DFT results

crystal & symmetry & system & method & remark & result \\
\hline
LiCuAl$_2$Se$_4$ & I-42m & neutral missing Cu atom, relative to the pure elements, supercell of 32 atoms & WC & doubtful: it includes the strain energy of another functional's geometry & formation enthalpy 0.48 eV \\
CaPuO$_4$ & R-3m & (11-20) surface plane, 3.8 Å slab & r²SCAN & - & VBM depth below vacuum 4.59 eV \\
NiAg3In6 & P3m1 & neutral In vacancy (next to 5 Ag and 6 In), 30-atom cell & r²SCAN & - & density of states N(E) averaged over approximately E$_F$ ± 0.4 eV 0.322 states/eV per atom \\
Rb2GeClI2Br & Immm & - & r²SCAN & - & Debye temperature from elastic wave velocities 143.4 K \\
Fe$_2$AgS$_3$ & P2$_1$/c & (010) surface plane, 9.2 Å slab & r²SCAN & - & density of states N(E) averaged over approximately E$_F$ ± 0.2 eV 0.579 states/eV per atom; spin polarization near E$_F$ 6.66 %; largest on-site spin moment 2.991 Bohr magnetons \\
CoCr2Te4 & - & (001) film, about 12 Å thick (on the ordered crystal's own axes), with Se for the outermost Te & HSE & - & density of states N(E) averaged over approximately E$_F$ ± 0.2 eV 0.244 states/eV per atom; spin polarization near E$_F$ 79.90 %; largest on-site spin moment 3.394 Bohr magnetons \\
Nb$_6$Cr$_2$Sn & Imm2 & - & PET-OMat-S (machine-learned potential) & - & enthalpy of formation 0.03 eV atom⁻¹ \\
Zr$_3$Nb$_2$Sn$_3$ & P6$_3$/mcm & Cd-on-Sn substitution, 1 out of 12 & HSE & - & substitution energy 1.48 eV \\